DFT results

[rev-vdW-DF2] pristine Cu(111), ordered monolayer of the sulfonic acid C18H38O3S (R-SO3H → RSO3* + ½ H2, R = octadecyl), coverage 4.55 molecules nm⁻², 1 per surface cell (remark: this kind of calculation missed its lab check; such changes were mostly too negative): change in work function on coating = -1.46 eV